{"formula": "zincblende indium phosphide", "case": "nitrogen incorporated on the phosphorus sublattice adjacent to a phosphorus-on-indium antisite defect, charge 0, atom: In with 1 N at 2.12 Å and 3 P at 2.58 to 2.61 Å, 2.1 Å from the defect", "xc": "r2SCAN ΔSCF", "remark": "such values missed their lab check, which had only other elements; one k-point can split like atoms by about 0.3 eV", "ΔBE(In 3d) vs. defect-free bulk [eV]": -0.32, "initial-state term of ΔEB(In 3d) (defective minus perfect crystal) [eV]": -0.42, "core-hole screening component of the indium 3d XPS chemical shift vs. the defect-free crystal [eV]": 0.10}
{"formula": "the gas-phase dissociation MnCp(CO)(PF3)⁻ → Mn(CO)(PF3) + Cp⁻", "xc": "ωB97M-V//ωB97X-D3(BJ)", "remark": "not checked against measurements", "energy of dissociation at 0 K [eV]": 3.65}
{"formula": "F-terminated Si(111) (one F per top Si atom) with 3.5 F per nm² additionally adsorbed", "case": "removal of one surface atom as SiF4(g), simulation cell with a 1.15 nm² cross-section parallel to the surface", "xc": "r2SCAN+rVV10", "remark": "not checked against measurements; a rebuilt layer, which a real surface needn't reach; an upper bound", "lowest-energy removal cost among the sites examined, any ligands taken off the surface [eV]": 2.19}
{"formula": "protonolysis reaction MoCl4(g) + CH3SH(g) → Mo(CH3S)Cl3(g) + HCl(g)", "xc": "transition-state theory with Eckart tunneling on ωB97M-V//ωB97X-D3(BJ)", "remark": "this method missed its lab check on rates", "log10 of the bimolecular rate constant in cm³/(molecule·s) at 100 °C (high-pressure limit)": -18.0, "log10 of the bimolecular rate constant in cm³/(molecule·s) at 200 °C (high-pressure limit)": -17.1, "log10 of the bimolecular rate constant in cm³/(molecule·s) at 300 °C (high-pressure limit)": -16.5, "log10 of the bimolecular rate constant in cm³/(molecule·s) at 400 °C (high-pressure limit)": -16.0}
{"formula": "Aurivillius-phase strontium bismuth tantalate", "sg": "#36", "case": "sodium incorporated on the strontium sublattice", "xc": "r2SCAN with HSE06 band edges + a polaron self-interaction correction", "remark": "a charge may not be stable; the host's gap is unsure; the carriers probably lie mostly on the host's atoms; this method missed its lab check", "(-/0) CTL above the VBM [eV]": 0.77, "(-/0) CTL below the CBM [eV]": 3.00}
{"formula": "gas-phase dissociative electron attachment e⁻ + MgCp(tBu) → Mg(tBu) + Cp⁻", "xc": "ωB97M-V//ωB97X-D3(BJ)", "remark": "not checked against measurements", "thermochemical reaction threshold ΔE(0 K) [eV]": 1.80}
{"formula": "α-cristobalite SiO2(101) surface with 4.9 single silanol groups per nm²", "case": "band of the C-H stretch of CH3 bonded to N (2 modes per cell) at the reacting site after the step O-HfCl3* + Me2NNH2 → O-HfCl2(NHNMe2)* + HCl (earlier: HfCl4 binds at O-H and loses Cl as HCl), cell covering 1.6 square nanometres", "xc": "rev-vdW-DF2", "remark": "not checked against measurements; the product may have lower forms", "IR band intensity per simulation cell (electric field along the surface normal) [km/mol]": 2.1}
{"formula": "the gas-phase protolysis SiBr4 + H2O2 → SiBr3OOH + HBr", "xc": "ωB97M-V//ωB97X-D3(BJ)", "ΔH_rxn at 298 K [kJ/mol]": -13.2, "reaction Gibbs energy ΔrG at 100 °C and 1 bar [kJ/mol]": -15.2, "reaction Gibbs energy ΔrG at 200 °C and 1 bar [kJ/mol]": -16.0, "reaction Gibbs energy ΔrG at 300 °C and 1 bar [kJ/mol]": -16.9, "reaction Gibbs energy ΔrG at 400 °C and 1 bar [kJ/mol]": -18.0}
{"formula": "ZrN", "sg": "Fm-3m", "case": "under a constant hydrostatic pressure of 4 GPa, in shear on (110) along [1-10], other stresses relaxed, stress and strain counted from the hydrostatic state", "xc": "r²SCAN", "remark": "past the first instability in r2SCAN", "relative change in shear-plane spacing at 14% shear strain [%]": 3.3, "relative change in shear-plane spacing at 17.5% shear strain [%]": 5.3, "relative change in shear-plane spacing at 21% shear strain [%]": 7.4, "relative change in shear-plane spacing at 24.5% shear strain [%]": 9.5}
{"formula": "(01-12) surface of α-AlF3 at its hexacoordinate site", "case": "reaction Al* + 3 F* + HCOOH(g) → Al vacancy + AlF2(HCOO)(g) + HF(g) at a top Al atom (originally bonded to 6 F), simulation cell with a 1.92 nm² cross-section parallel to the surface", "xc": "r2SCAN+rVV10", "remark": "this method missed its lab check on which materials etch", "overall ΔE per removed atom [eV]": 5.40}
{"formula": "4H-silicon carbide", "sg": "#186", "case": "aluminum incorporated on the silicon sublattice adjacent to boron incorporated on the carbon sublattice, 4H polytype, charge +1, spin 1/2, on the hexagonal site of Si and the quasi-cubic site of C, about Cs symmetry, nucleus: C with 4 Si at 1.87 to 1.90 Å, 3.13 Å from the atom with the most spin, mean of 2 alike", "xc": "r2SCAN on HSE06 geometries", "remark": "this charge is never the stable one; probably depends on the cell's size; a mean over unlike nuclei or directions", "spin density integrated over the atom's Voronoi cell [electrons]": 0.053}
{"formula": "aqueous reaction H14F2Si10 (SMILES F[Si]1(F)[SiH]2[SiH2][SiH]3[SiH2][SiH]([SiH2]2)[SiH2][SiH]1[SiH2]3) + HOCl → HCl + H14F2OSi10 (SMILES F[Si]1(F)O[SiH]2[SiH2][SiH]3[SiH2][SiH]([SiH2]2)[SiH2][SiH]1[SiH2]3)", "case": "undissociated solutes at 1 mol L⁻¹ in pure water, no explicit solvent molecules", "xc": "LC-ωPBE-D3(BJ)/SMD//B3LYP-D4", "remark": "checked against only a few measurements", "Gibbs free energy of reaction at 25 °C [kJ/mol]": -427.5}
{"formula": "bare amorphous Al2O3", "case": "O atom (bonded to H and C, and to Al of the surface) of intact adsorbed acetylacetone (enol), coverage 0.90 per nm²", "xc": "r2SCAN ΔSCF on r2SCAN+rVV10 geometries", "remark": "not checked against measurements; one small patch, and a learned potential made the glass; at best metastable, as a reacted form is lower", "core-electron binding-energy shift of O 1s relative to O bonded to H and C in Hacac vapour [eV]": 0.59, "initial-state part of the O 1s shift (relative to O bonded to H and C in gaseous Hacac) [eV]": 1.40, "final-state (screening) part of the O 1s shift (relative to O bonded to H and C in gaseous Hacac) [eV]": -0.81}
{"formula": "single-layer AlGaS2Se with the α-In2Se3 structure, layer sequence S–Al–Se–Ga–S from the bottom", "case": "polar form: 4-fold metal down, uniform switching, fixed cell, starting 4-fold down and 6-fold up, s = path length over all atoms", "xc": "r2SCAN+rVV10", "remark": "not checked against measurements", "electrostatic potential step ΔV at path length s = 0.33 Å (upper minus lower vacuum) [V]": -1.68, "electrostatic potential step ΔV at path length s = 0.72 Å (upper minus lower vacuum) [V]": -1.55, "electrostatic potential step ΔV at path length s = 1.06 Å (upper minus lower vacuum) [V]": -1.39, "electrostatic potential step ΔV at path length s = 1.46 Å (upper minus lower vacuum) [V]": -1.09, "electrostatic potential step ΔV at path length s = 1.72 Å (upper minus lower vacuum) [V]": -0.82, "electrostatic potential step ΔV at path length s = 2.07 Å (upper minus lower vacuum) [V]": -0.34}
{"formula": "reactant complex for abstraction by Cl from Sc(N(CH3)2)3 in the gas phase, yielding Sc(CH3NCH2)(N(CH3)2)2 and HCl", "case": "multiplicity: doublet", "xc": "ωB97X-D3(BJ)", "length of the C–H bond that is cleaved in the reaction [Å]": 1.10, "Mayer bond order for the carbon–hydrogen bond that undergoes cleavage in the reaction": 0.94, "r_Cl–H (bond formed during the reaction) [Å]": 3.11, "Cl-H Mayer bond order (bond formed by the reaction)": 0.00}
{"formula": "In-Ga-Zn oxide (amorphous, 1:1:2 metal atomic ratio)", "case": "18 Ga atoms, undefected host, quenched structure no. 7", "xc": "r2SCAN with semicore states", "remark": "such values missed their lab check; a learned potential made the glass", "absolute gallium-71 quadrupolar coupling C_Q averaged over all gallium atoms [MHz]": 17.2, "mean abs(C_Q) of ⁷¹Ga (17 sites, Ga–O CN = 4) [MHz]": 16.9}
{"formula": "C dangling bond (backed by three C, a C on a Si site of the top layer) with added CH3 near the interface of SiO2 on the polar faces of 4H-SiC (model 4)", "case": "interface 1 (SiO2 on the silicon face, (0001), of 4H-SiC), 1.1 Å into the 4H-SiC", "xc": "r²SCAN", "remark": "one site in one model; the site was built around H, so may be tight; a lower structure may be missing; its depth differs with its charge; not checked against measurements", "passivation reaction energy (negative if exothermic) exchanging atoms with graphite and H2 molecules (Fermi level at mid-gap of 4H-SiC) [eV]": -1.60, "passivation energy E_pass (CH4 in, 1/2 H2 out, negative = exothermic) at midgap Fermi level of 4H-SiC [eV]": -0.36}
{"formula": "a-In-Zn-O (cation ratio In:Zn = 2:1)", "case": "O atom (bonded to 4 In; 3.31 Å from the defect) at interstitial H (charge +1; as a hydroxyl; nearest metals Zn at 2.4 Å, In at 2.8 Å, In at 2.8 Å, In at 2.9 Å and In at 3.2 Å)", "xc": "r²SCAN", "remark": "not checked against measurements; a learned potential made the glass; without the cell's charged background, about 0.2 eV higher per unit of positive charge; with the core hole its sign may differ", "initial-state O 1s core-level binding energy shift relative to the O average in the defect-free film [eV]": 0.11, "initial-state O 1s core-level shift (CLS) from the same atom's binding energy in the pristine structure [eV]": 0.07}
{"formula": "Zr(NEtMe)4 adsorbed on chlorinated rutile TiO2(110), with 2.6 terminal Cl and 2.6 bridging Cl per nm²", "case": "0.44 intact molecules per nm²", "xc": "RPBE-D3//r2SCAN+rVV10", "remark": "not checked against measurements; its spin isn't that in which it was relaxed; the gap nearly closes, so it's sensitive to the cell and method; depends on the slab's thickness", "E_ads (negative for stable adsorption) [eV]": -1.49}
{"formula": "bare rutile SnO2(110)", "case": "ordered monolayer of the carboxylic acid C13H10O2 (R-COOH → RCOO* + H*, R = biphenyl-4-yl, H* on a surface anion), areal density 4.66 nm⁻², 2-molecule supercell", "xc": "rev-vdW-DF2", "remark": "not checked against measurements; sensitive to the slab's thickness; not every molecule is bonded to the surface; protons moved, so the layer isn't quite the equation's product", "monolayer formation energy per molecule from the uncoated substrate and the vapor (negative values favorable) [eV]": -2.51, "ΔE_rxn per unit area (vs uncoated surface + gas, negative if exothermic) [eV/nm²]": -11.7}
{"formula": "a-Ga-Zn-O (cation ratio Ga:Zn = 1:1)", "case": "Ga atom (with a share of the trapped electrons; neighbours O at 1.82, 1.87 and 1.99 Å; nearest metal Zn at 2.62 Å; 1.5 Å from the defect) at an O vacancy with one H 2.2 Å away (charge -1; as H on metal; the missing O was bonded to 1 Ga and 3 Zn; the metals nearest to the vacant site are Ga at 1.5 Å, Zn at 1.7 Å, Zn at 1.8 Å, Zn at 2.0 Å and Ga at 3.3 Å)", "xc": "LAK on r2SCAN geometries", "remark": "such values missed their lab check; a learned potential made the glass; metals trap two of the electrons", "⁷¹Ga QCC (C_Q) [MHz]": 26.3, "quadrupolar asymmetry parameter ηQ": 0.34}
{"formula": "PdCl2 in its bulk form", "sg": "Pnnm", "case": "etch reaction PdCl2(s) + 2 PMe3(g) → PdCl2(PMe3)2(g)", "xc": "rev-vdW-DF2//r2SCAN+rVV10", "remark": "only r2SCAN+rVV10 has a lab check's verdict", "overall ΔE per removed atom [eV]": -2.14}
{"formula": "vacant As site near the interface of Al2O3 with As-terminated In0.5Ga0.5As(001)", "case": "at 6.8 Å into In0.5Ga0.5As off interface 1, the As-terminated In0.5Ga0.5As (001) upper face bordering Al2O3, with bonds to 2 Ga and 2 In", "xc": "TASK", "remark": "one site in one model; shallow levels aren't counted", "thermodynamically stable charge state for EF at the In0.5Ga0.5As valence band maximum [e]": 1, "favored charge state under n-type-limit conditions, EF = EC of In0.5Ga0.5As [e]": -1}
{"formula": "interstitial C at the metastable form of the coincidence interface of C54 TiSi2(001) with N-terminated TiN(111)", "case": "1.38 nm² per solute atom, 7:19 coincidence of surface unit cells, 4.2° in-plane rotation, strain in TiN of -3.1% and -3.6%, a-axis shortest and c-axis longest", "xc": "PBEsol", "remark": "the same calculation in r2SCAN missed its lab check; an idealized interface, with no sites tried inside the TiN; the clean interface may be only metastable; on the faces it's nearly two separate defects; the fracture surfaces are metastable; the conductor would break within itself first", "Rice-Wang ΔW_sep per solute, solute retained on the cleaved TiSi2 surface (< 0 embrittling) [eV]": -1.31}
{"formula": "BN", "sg": "F-43m", "case": "interstitial Mo, neutral", "xc": "HSE06", "remark": "from a small supercell, whose images affect the defect strongly", "minimum molybdenum–boron separation r_min [Å]": 1.87, "k_stretch(Mo–B) for the nearest B [eV/Å²]": 28.8, "d(Mo–B) for the 2nd–3rd nearest B atoms [Å]": 1.90, "bond-stretching force constant between molybdenum and each of its 2nd to 3rd closest boron atoms [eV/Å²]": 23.1, "Mo–B distance (4th nearest B atom) [Å]": 1.93, "Mo–B stretching force constant for the 4th nearest B atom [eV/Å²]": 19.0}
{"formula": "bare wurtzite ZnO(10-10)", "case": "ordered monolayer of the phosphonic acid C11H25O4P (R-PO(OH)2 → RPO3H* + H*, R = 11-hydroxyundecyl, H* on a surface anion), areal density 2.39 nm⁻², 2-molecule supercell", "xc": "r2SCAN+rVV10 on rev-vdW-DF2 geometries", "remark": "this kind of calculation missed its lab check; such changes were mostly too negative; protons moved, so the layer isn't quite the equation's product", "coating-induced work function change Δφ from the vacuum level shift under flat-band conditions [eV]": 0.35}
{"formula": "Ru(chd) adsorbed on Ru(10-15) precovered with 13.3 O per nm²", "case": "1.35 nm² cell, chd: 1,3-cyclohexadiene", "xc": "rev-vdW-DF2", "remark": "the layer rearranges into a higher form than its reference, and a lower one may exist; the search may have missed a lower arrangement of the layer", "adsorbate net charge from Bader charge analysis [e]": 1.24, "Δφ on adsorption [eV]": -1.31, "highest adsorbate normal-mode frequency (harmonic approximation) [cm⁻¹]": 3096}
{"formula": "wurtzite aluminum nitride", "sg": "#186", "case": "gallium incorporated on the aluminum sublattice adjacent to sulfur incorporated on the nitrogen sublattice, charge 0, spin 1/2, about Cs symmetry, nucleus: Al with 4 N at 1.86 to 1.91 Å, 3.31 Å from the atom with the most spin", "xc": "PBEsol on HSE06 geometries", "remark": "the isotropic part lacks core polarization", "a_iso(²⁷Al) [MHz]": 45.5, "axial part b of the aluminum-27 hyperfine interaction (A∥ = A_iso + 2b) [MHz]": 1.34}
{"formula": "AlN:Mg,Si (8.33 and 8.33 cat%, respectively), layered hexagonal structure with the layers fixed flat", "case": "in-plane lattice fixed to that of wurtzite (0001) at +3% biaxial strain, one Al40Mg4Si4N48 special quasirandom structure", "xc": "HSE06 on r2SCAN+rVV10 geometries", "remark": "not checked against measurements", "relative energy (wurtzite film = 0) [meV per formula unit]": 208.4}
{"formula": "reaction Sc(acac)3* + H* → Sc(acac)2* + Hacac* on Al/Sc-terminated Al3Sc(111) precovered with 6.9 H per nm²", "case": "2.03 nm² cell, Hacac: acetylacetone (enol), acac: acetylacetonate", "xc": "harmonic transition-state theory on optB88-vdW//rev-vdW-DF2", "remark": "the same calculation in rev-vdW-DF2 missed its lab check on clean surfaces' barriers; the saddle has no imaginary mode on a rigid slab; the layer rearranges into a higher form than its reference, and a lower one may exist; the search may have missed a lower arrangement of the layer; the barrier may be too low, as DFT didn't follow the whole path; DFT didn't follow the whole path; may be too fast, as any rise to the separated fragments isn't counted", "log10 of the forward reaction rate per site in s⁻¹ at unit coverages and 200 °C": -11.8, "log10 of the forward reaction rate per site in s⁻¹ at unit coverages and 300 °C": -7.5, "log10 of the forward reaction rate per site in s⁻¹ at unit coverages and 400 °C": -4.5}
{"formula": "parallel bilayer of MgBr2 on GaSe midway between AbbA BcA and AbbA CaB stacking", "case": "sites labeled bottom to top, uppercase for anions and lowercase for cations, strained to the same lattice parameter", "xc": "rev-vdW-DF2", "remark": "not checked against measurements", "Δφ (electrostatic potential in vacuum, above minus below) [mV]": 106.0}
{"formula": "ferroelectric o-phase (Pca21) Hf0.5Zr0.5O2 (001) layer between two grounded W (110) contacts", "case": "8 cation planes thick, ordered alloy, bcc W strained to fit the film, abrupt single-domain model, polarization counted from cubic fluorite, with Mo in place of all the outermost cations and 1 O added for each outermost cation at its top interface, polarized away from the top interface, at the interface that the polarization points toward", "xc": "r2SCAN+rVV10", "remark": "not checked against measurements", "d_int (last cation plane of the film to first plane of the electrode) [Å]": 2.57, "buckling of the first electrode layer [Å]": 0.35, "total Bader charge in the interface-side half of the electrode slab [e/nm²]": 0.06, "mean QTAIM charge of the outermost O atoms in the film [e]": -1.26, "maximum protrusion of film oxygen beyond the film's outermost cations [Å]": 0.92}